DFT results

## hexagonal Al3 Cu1 Y2 in P6$_{3}$/mmc
r2SCAN meta-GGA results
shear modulus G: 60.9 GPa
E: 148 GPa
Poisson's ratio: 0.21
volumetric mass density: 4.64 g/cm3
B: 86.1 GPa
universal anisotropy index A^U: 0.05

## hexagonal In1 Pd1 Sc1 in P$\bar{6}$2m
r2SCAN meta-GGA results
shear modulus G: 34.8 GPa
E: 94.0 GPa
Poisson's ratio: 0.35
volumetric mass density: 7.61 g/cm3
B: 102 GPa
universal anisotropy index A^U: 0.68

## tetragonal Cu1 Rh2 Zr1 in P4/mmm
r2SCAN meta-GGA results
shear modulus G: 86.4 GPa
E: 227 GPa
Poisson's ratio: 0.31
volumetric mass density: 10.1 g/cm3
B: 200 GPa
universal anisotropy index A^U: 0.38

## Cu6MnTaSe8 in F-43m
r2SCAN meta-GGA results
shear modulus G: 21.9 GPa
E: 54.7 GPa
Poisson's ratio: 0.25
volumetric mass density: 5.78 g/cm3
B: 36.5 GPa
universal anisotropy index A^U: 0.10